Simulation summary

Calculations on YZrPd2 (space group Amm2) with HISS yield a DOS near EF (about ±0.2 eV) of 0.467 states/eV per atom and an average vF of 4.813 10⁵ m/s. Calculations on Cr3Si (space group Pm-3n) with WC yield a DOS near EF (about ±0.2 eV) of 0.692 states/eV per atom. Calculations on Mg4LaY (space group F-43m) (-4.5% biaxial strain in the (110) plane) with vdW-DF-C09 yield a DOS near EF (about ±0.2 eV) of 0.952 states/eV per atom, an elastic strain energy of 30.17 meV/atom and a mean biaxial stress (tension positive) of -4.406 GPa. With PBEsol+D3, we obtain for AgAuS2 (space group C2/m) a DOS near EF (about ±0.2 eV) of 0.131 states/eV per atom. Calculations on Sc4PSb3 (space group Cmmm) with mBEEF yield a DOS near EF (about ±0.2 eV) of 0.143 states/eV per atom. Calculations on ScSi2 (space group Cmcm) (on the lattice of ScGe2) with r²SCAN+D3(BJ) yield a DOS near EF (about ±0.2 eV) of 0.375 states/eV per atom. Calculations on the zirconium indium boride Zr3InB (space group Pm-3m) with HSE06 yield a DOS near EF (about ±0.2 eV) of 0.439 states/eV per atom, a Hill shear modulus of 92.47 GPa, a modulus of elasticity (Hill average) of 221.9 GPa, a second-order elastic constant C11 of 280.6 GPa, a second-order elastic constant C12 of 44.69 GPa and a second-order elastic constant C44 of 78.52 GPa. With r²SCAN, we obtain for Si2CGe (space group Fmm2) (-2.4% uniaxial strain along [001], other dimensions held) a DOS near EF (about ±0.2 eV) of 0.029 states/eV per atom, an elastic strain energy of 6.316 meV/atom and a uniaxial stress (tension positive) of -5.238 GPa. Calculations on γ-TiAl (space group P4/mmm) with HSE06 yield a DOS near EF (about ±0.2 eV) of 0.487 states/eV per atom and an average vF of 6.445 10⁵ m/s. With HSE06, we obtain for the nickel copper telluride NiCuTe (space group F-43m) (at 10 GPa) a DOS near EF (about ±0.2 eV) of 0.349 states/eV per atom and an average vF of 8.752 10⁵ m/s. Calculations on NiCu (space group P-6m2) (on the lattice of PdCu) with SCAN yield a DOS near EF (about ±0.2 eV) of 0.857 states/eV per atom, an average vF of 4.372 10⁵ m/s, an electron spin polarization in an energy window around EF of -60.70 % and a largest local magnetic moment (spin contribution) of 0.777 μB. Calculations on the Ta-Mo-W compound TaMoW8 (space group P-1) with PBEsol yield a DOS near EF (about ±0.2 eV) of 0.402 states/eV per atom, a Hill shear modulus of 148.5 GPa, a modulus of elasticity (Hill average) of 383.7 GPa, a Hill-averaged Poisson ratio of 0.292, a longitudinal acoustic velocity (polycrystalline average) of 5.249 km s⁻¹ and a transverse wave speed cT in a polycrystalline solid of 2.844 km s⁻¹.